Calculated properties

We ran DFT-LDA on the Al2GaSb3(11-20) surface [P3m1] (t_film = 4.4 Å) and found that its IP is 5.10 eV.